Simulation summary

## LuGa₂Al (Cmcm)
r²SCAN results
phonon contribution to the resistivity at T = 300 K along the best-conducting axis: 11.66 μΩ-cm
electrical resistivity anisotropy ratio (max/min): 2.28
phonon contribution to the resistivity at 77 K (Ziman formula, r2SCAN meta-GGA): 3.12 μΩ-cm
temperature coefficient of resistivity (TCR) due to electron-phonon scattering at 300 K, calculated with r2SCAN: 0.359 % per K
τ_Drude (300 K, r2SCAN): 11.7 fs
unscreened plasma frequency ωp from the r²SCAN functional: 4.80 eV

## FeCo₃Ni₄ (I4/mmm)
GGA-PBEsol results
phonon contribution to the resistivity at T = 300 K along the best-conducting axis: 1.96 μΩ-cm
mean spin polarization of the phonon-limited electrical conductivity: 90 %
unsigned mean current spin polarisation with phonon scattering alone: 90 %
phonon-limited current spin polarization P, maximized over direction: 90 %

## Sc₂CuN (P4/nmm)
GGA-PBEsol results
phonon contribution to the resistivity at T = 300 K along the best-conducting axis: 13.99 μΩ-cm
electrical resistivity anisotropy ratio (max/min): 17.12
Ziman resistivity ρe-ph at T = 77 K: 1.68 μΩ-cm
temperature coefficient of the phonon-limited resistivity at 300 K: 0.442 % per K
electron mean free time in the Drude model at 300 K: 20.5 fs
unscreened plasma energy ħω_p calculated with the PBEsol functional: 3.43 eV

## Rh₆Sn₅Bi (P31m)
r²SCAN results
phonon contribution to the resistivity at T = 300 K along the best-conducting axis: 9.08 μΩ-cm
electrical resistivity anisotropy ratio (max/min): 9.29
phonon contribution to the resistivity at 77 K (Ziman formula, r2SCAN meta-GGA): 4.33 μΩ-cm
temperature coefficient of resistivity (TCR) due to electron-phonon scattering at 300 K, calculated with r2SCAN: 0.349 % per K
τ_Drude (300 K, r2SCAN): 12.8 fs
unscreened plasma frequency ωp from the r²SCAN functional: 4.14 eV

## SmPd5Ag2 (I4/mmm)
GGA-PBEsol results
phonon contribution to the resistivity at T = 300 K along the best-conducting axis: 10.14 μΩ-cm
electrical resistivity anisotropy ratio (max/min): 1.05
Ziman resistivity ρe-ph at T = 77 K: 1.94 μΩ-cm
temperature coefficient of the phonon-limited resistivity at 300 K: 0.350 % per K
electron mean free time in the Drude model at 300 K: 31.9 fs
unscreened plasma energy ħω_p calculated with the PBEsol functional: 3.86 eV

## HfNbBi₂ (P4/nmm)
r²SCAN results
phonon contribution to the resistivity at T = 300 K along the best-conducting axis: 11.05 μΩ-cm

## Li₂La₂Se₃ (R3̄m), spin-orbit: if heavy
r²SCAN results
phonon contribution to the resistivity at T = 300 K along the best-conducting axis: 40.89 μΩ-cm
electrical resistivity anisotropy ratio (max/min): 356.83
r2SCAN Ziman electron-phonon resistivity at 77 K, SOC-corrected where applicable: 12.30 μΩ-cm
d ln ρe-ph/dT at T = 300 K (r2SCAN, SOC-corrected where applicable): 0.347 % per K
r2SCAN Drude scattering time τ of electrons at 300 K, including any SOC correction: 11.6 fs
Drude plasma energy at the r2SCAN level, with any correction for the spin-orbit interaction: 2.62 eV

## tau-MnAl
GGA-PBEsol results
phonon contribution to the resistivity at T = 300 K along the best-conducting axis: 13.68 μΩ-cm
unsigned mean current spin polarisation with phonon scattering alone: 0.00 %
phonon-limited current spin polarization P, maximized over direction: 0.00 %